Computed values

Within HSE06 on r²SCAN geometries, a Ga atom (bonded to 4 O; 3.33 Å from the defect) at an O vacancy holding one H (charge +1; as H on metal; the missing O was bonded to 1 In, 1 Ga and 1 Zn; nearest metals Zn at 1.8 Å, In at 2.0 Å, Ga at 2.8 Å, Zn at 3.0 Å and Zn at 3.3 Å) in low-density non-crystalline InGaZnO4 (mass density 5.24 g/cm³) (remark: such values missed their lab check; a learned potential made the glass; the structure isn't a minimum in HSE06) is found to have a ⁷¹Ga C_Q of 14.1 MHz.
Within r2SCAN meta-GGA, one absorbed water molecule (undissociated or split into a hydroxyl pair) in an amorphous oxide with cation ratio In:Ga:Zn = 4:2:3 (Fermi level at the conduction band minimum, against water vapour) (remark: a learned potential made the glass; not checked against measurements, and a related check on crystals missed; without dispersion) is found to have a standard deviation over sites beside voids of the formation energy (charge 0, as two hydroxyls) of 0.34 eV and a standard deviation over sites beside voids of the formation energy (charge 0, as a whole molecule) of 0.24 eV.
carbon atom replacing selenium in a free-standing 1T-SnSe2 monolayer was studied in HSE06 hybrid DFT, where its stable charge state at midgap Fermi level equals 1 e, its maximum stable charge state equals 2 e and its smallest stable q (signed) equals 0.00 e.
A W dopant on a Sn site (W_Sn) in rutile tin(IV) oxide (in its lowest form at each charge) was studied in HSE06 hybrid DFT (remark: not checked against measurements), where its min eig(Pij), elastic dipole tensor, q = +2, EF − E_VBM = 0 (positive for expansion) equals -10.6 eV, its intermediate principal component of the defect elastic dipole in charge state +2, Fermi energy at the valence-band maximum, positive for a defect that expands the host equals -6.1 eV and its P1 in the +2 charge state for EF = Ev (elastic dipole principal values ordered P1 ≥ P2 ≥ P3, positive for dilatation of the crystal) equals 0.8 eV.
Within DFT (PBEsol), an interstitial O atom (O_i) in Al1 Ir1 (space group Pm-3m) (remark: not checked against measurements) is found to have a relative formation energy of O (most stable site = 0) under extreme Ir-rich conditions, at which a native defect forms at no energy cost of 2.36 eV, a relative formation energy of O (most stable site = 0) under extreme Al-rich conditions, at which a native defect forms at no energy cost of 2.53 eV and an E_f − E_f,min for O sites at mid-range chemical potentials of 2.44 eV.
F on O's site next to interstitial H in monoclinic HfO2 (space group P21/c) (on the O site with 3 Hf neighbours at a mean 2.08 Å, net spin 1 μB at charge +1 and 0 μB at charge 0, in a metastable form at charge +1) was studied in HISS (remark: one charge is never the lowest (negative U); one vibration describes it poorly; the host also self-traps holes; such values missed their lab check), where its full width at half maximum of the emission band at 0 K for hole capture at charge 0 equals 0.57 eV.
Within HSE06 on r²SCAN geometries, ZnO (space group P63mc) doped with 1.2×10²¹ cm⁻³ Zr (2.78% of the Zn sublattice) (periodic array of neutral dopants, at the undoped r2SCAN lattice, no spin-orbit coupling) (remark: not checked against measurements) is found to have an EF relative to the CB edge (undoped host, rigid bands, equal number of added electrons) of 1.663 eV and a density of states at the Fermi energy for a rigid-band model of the pristine host with equal electron density of 2.9e+21 per eV per cm³.
Within optB88-vdW//rev-vdW-DF2, SiH4 on CH2CHCH2-covered, Si-terminated CoSi2(111) (CH2CHCH2 coverage 6.3 nm⁻²) (1.12 nm² cell) (remark: the same calculation in rev-vdW-DF2 missed its lab check on clean surfaces; the surface itself rearranges; the search may have missed a lower arrangement of the layer) is found to have a binding energy to the surface (negative if bound) of -0.36 eV and an adsorption energy difference from the bare surface (positive if weaker) of -0.10 eV.
Within DFT (PBEsol), Cl substituting for Ru at the metastable form of the coincidence interface of RuAl(110) with O-terminated α-quartz SiO2(0001) (one solute atom per 1.26 nm², matched at 10:6 surface cells, rotated by 0°, SiO2 strained by 1.1% and -1%) (remark: not checked against measurements; an idealized interface, with no sites tried inside the SiO2; the partner has distorted; the clean interface may be only metastable; a lower, rearranged form isn't counted; the interface was relaxed in a higher electronic state; the solute relaxes over 1 Å off that site) is found to have a min E_seg vs. substitutional solute in bulk RuAl (E_seg < 0: segregation favored) of -4.41 eV.
HBr adsorbed on α-cristobalite SiO2(101) with 4.9 F per nm² (coverage 0.61 per nm², intact) was studied in HSE06-D3//r²SCAN+rVV10 (remark: not checked against measurements), where its ΔE_ads (negative means binding) equals -0.25 eV.
Within r2SCAN meta-GGA, C on Si's site next to O on N's site in beta-Si3N4 (space group P63/m) (charge -1, on the N site with 3 Si at 1.73 to 1.74 Å) is found to have a Si Bader charge (one atom, 5.7 Å from the defect center) of 3.09 e.
Cu6 cluster adsorbed on Si(111) with 1 ML H (H to top Si atom ratio of 1:1) (unreacted with the surface) was studied in DFT (PBEsol) (remark: the same calculation in r2SCAN+rVV10 missed its lab check; a larger cell may hold a lower, longer shape; rests on an intact structure that is metastable against reacting with the surface), where its energy of the heaped or upright form less the flat-lying form equals 0.29 eV.
wurtzite Zn0.67Mg0.33O doped with Zr (4.17% of cation sites), charge-compensated by cation vacancies (4.17% of cation sites) (stress-free, one quasi-random Zn28Mg16Zr2O48 cell) was studied in r²SCAN+rVV10, where its mean Z*⊥(Zn), perpendicular to c equals 2.01 e, its mean Z*zz of Zn (z ∥ c) equals 2.06 e, its mean Z*⊥(Mg), perpendicular to c equals 1.89 e, its mean Z*zz of Mg (z ∥ c) equals 2.04 e, its mean Z*⊥(Zr), perpendicular to c equals 3.99 e and its mean Z*zz of Zr (z ∥ c) equals 4.67 e.
H2 adsorbed on Mo(110) already carrying 2.3 C6H6 adsorbates per square nanometre (1.75 nm² cell) was studied in rev-vdW-DF2, where its shortest adsorbate-to-substrate H–Mo bond distance equals 1.89 Å and its r(H–H) within the adsorbate equals 0.90 Å.
Within r2SCAN meta-GGA, V_O defect in the interface region of a-Al2O3 on a-InGaZnO4 (6.4 Å into the amorphous InGaZnO4 from interface 1, total charge +1, reaction: H in the O vacancy → the vacancy + H on a nearby anion) (remark: one path at one site in one model; may include a change elsewhere in the stack; not checked against measurements) is found to have a forward reaction barrier of 0.89 eV.
Within r2SCAN meta-GGA, an O atom (bonded to 4 In; 3.70 Å from the defect) at interstitial H (charge -1; as a hydroxyl; nearest metals In at 2.7 Å, In at 2.8 Å, In at 2.8 Å, In at 2.8 Å and In at 2.9 Å) in non-crystalline In-Zn oxide of metal composition In:Zn = 5:1 (remark: such values missed their lab check; a learned potential made the glass; metals trap two of the electrons, and in HSE06 such forms are almost never as stable as charge +1; includes a lasting rearrangement of the glass) is found to have a ¹⁷O quadrupolar coupling constant C_Q of 1.65 MHz and an EFG tensor asymmetry of 0.02.